Calculations on H migration by the interstitial mechanism in MoSi2 [I4/mmm] (no tunneling, direction unspecified) with r2SCAN + harmonic transition-state theory (remark: not checked against measurements) yield a deuterium-to-hydrogen diffusivity ratio at 100 °C of 0.90, a deuterium-to-hydrogen diffusivity ratio at 400 °C of 0.80 and a deuterium-to-hydrogen diffusivity ratio at 800 °C of 0.75.